Computed values

At the PET-OMat-S (machine-learned potential) level, SnCdPb2S4 (P4mm, no. 99) (+1% isotropic strain within the (001) plane) shows an E_strained − E_unstrained of 1.908 meV per atom and an avg. in-plane stress (+ = tension) of 1.185 GPa.
When PtS2 (P-3m1) is measured, the formation enthalpy is -26 kcal/mol, or -0.376 eV/atom (298 K). According to HSE06+D3(BJ), 1T-platinum disulphide (remark: doubtful: it includes the strain energy of another functional's geometry) has a formation energy from the elements of -0.51 eV/atom.